{"formula": "TaReS2Te2", "sg": "P3m1", "xc": "r2SCAN+rVV10", "density of states within about 0.2 eV of the Fermi level [states/eV per atom]": 0.815}